* F-Si(100)(2×1) with one Si-F bond on each dimer atom, recoil ejection of F from the surface, individual trajectory of fluorine recoiling perpendicularly outward from the very top of the slab, initial kinetic energy 6.914 eV, 1 F–Si bond to the surface, 0 K, 1.18 nm² cell: r²SCAN molecular dynamics local magnetic moment in the atomic spheres of the F at 6.73 fs 0.00 Bohr magnetons, local magnetic moment in the atomic spheres of the F at 14.89 fs 0.00 Bohr magnetons, local magnetic moment in the atomic spheres of the F at 25.39 fs 0.36 Bohr magnetons, local magnetic moment in the atomic spheres of the F at 36.52 fs 0.52 Bohr magnetons, local magnetic moment in the atomic spheres of the F at 52.98 fs 0.58 Bohr magnetons, local magnetic moment in the atomic spheres of the F at 72.05 fs 0.61 Bohr magnetons